Computed values

r2SCAN+rVV10 with HSE06 band edges gives a P-4m2 CdZnTe2(100) [zincblende (110)]/F-43m SiC(110) stack a VBM of CdZnTe2 relative to SiC of 0.96 eV and a CBM of CdZnTe2 relative to SiC of 0.26 eV.

r2SCAN+rVV10 with HSE06 band edges predicts that an I-42m Zr3GeO8(001)/Fm-3m SrSe(100) stack has a VBM of Zr3GeO8 relative to SrSe of -3.01 eV and a CBM of Zr3GeO8 relative to SrSe of -0.24 eV.

r2SCAN+rVV10 gives Cmcm Ta3N5(001)/Pnma Sr2Si(001) a separation work of 1.89 J m-2, a shortest interatomic distance across the interface of 1.99 angstrom and an interface dipole potential of 0.41 eV.

r2SCAN with HSE06 band edges gives Pt/Cd2SeTe(001) (remark: this method failed a lab check: a barrier's change between two contacts on one III–V crystal; this method failed a lab check: a barrier's change between two nitrides or other such compounds on Si or Ge) a Schottky barrier height for electrons of 0.16 eV and a Schottky barrier height for holes of 0.94 eV.